α-cristobalite SiO2(101) surface with 4.9 single silanol groups per nm², adsorbed product of the step O-SiH2(NEt2)* + O3 → O-SiH2(NEtCHMe-OOOH)* (earlier: SiH2(NEt2)2 binds at O-H and loses NEt2 as HNEt2), coverage 0.61 × 10¹⁴ cm⁻² by r2SCAN on r2SCAN+rVV10 geometries (remark: the product may have lower forms) -> adsorption-induced vacuum level shift ΔE_vac (relative to the surface without adsorbate) -0.47 eV